1. CH3CO adsorbed on Rh(111) precovered with 6.0 CH3C per nm², 1.01 nm² cell: rev-vdW-DF2 shortest bond from adsorbate C to surface Rh 1.95 Å, shortest bond from adsorbate O to surface Rh 2.19 Å, C-H bond length within the adsorbate 1.10 Å, C-C bond length within the adsorbate 1.51 Å, C-O bond length within the adsorbate 1.26 Å